{"formula": "polar orthorhombic HfO2", "sg": "Pca21, orthorhombic", "case": "-1.5% strain applied along the [001] axis", "xc": "HSE06+BSE", "binding energy E_bind of the lowest momentum-direct exciton [eV]": 0.569, "energy of the lowest optically active exciton [eV]": 5.810, "refractive index at λ = 589 nm from the Bethe–Salpeter equation": 2.247, "observed": "unstrained HfO2 (phase not stated): refractive index 1.95 (infrared)"}
{"formula": "Pb5MgSe6", "sg": "C2/m", "xc": "DFT-PBEsol", "atomic volume [A^3/atom]": 27.1}
{"formula": "GaPPd5", "sg": "P4/mmm, tetragonal", "xc": "optB88-vdW", "atomic volume [A^3/atom]": 15.2}
{"formula": "Al2BAs3", "sg": "Imm2", "case": "+2.25% shear strain between [001] and [100]", "xc": "PET-MAD-S 1.6 (machine-learned potential)", "energy relative to the unstrained structure [meV per atom]": 2.365, "σ_shear [GPa]": 1.672}
{"formula": "CoNi3Sn2", "sg": "P-3m1", "xc": "HISS", "computed E_gap [eV]": 0.00}
{"formula": "Al4AsN3", "sg": "Cm, monoclinic", "xc": "vdW-DF2", "remark": "doubtful: it includes the strain energy of another functional's geometry", "E_f [eV/atom]": -1.12}
{"formula": "As2Co2Zr", "sg": "P-3m1, trigonal", "case": "same cell size and shape as ZrCo2P2", "xc": "MGGAC", "computed E_gap [eV]": 0.00}
{"formula": "Ga8SeTe3", "sg": "Amm2, orthorhombic", "xc": "DFT (r2SCAN)", "density of states within about 0.4 eV of the Fermi energy [states/eV per atom]": 0.282}
{"formula": "FeCo4Cu3", "sg": "Pmmm", "case": "+1% biaxial strain in the (100) plane", "xc": "DFT (r2SCAN)", "magnetization M [μB/atom]": 1.30}
{"formula": "LaYMgAl", "sg": "P4mm", "xc": "DFT (r2SCAN)", "computed E_gap [eV]": 0.00}
{"formula": "AgIn2LiSe4", "sg": "I-4, tetragonal", "case": "+2% biaxial strain parallel to (100)", "xc": "PET-MAD-S 1.6 (machine-learned potential)", "energy relative to the unstrained structure [meV per atom]": 2.483, "average in-plane normal stress (+ tensile, − compressive) [GPa]": 0.726}
{"formula": "ScTaO4", "sg": "Cmmm", "case": "+2% uniaxial strain along [010]", "xc": "GW (G0W0@LDA)", "computed E_gap [eV]": 4.31}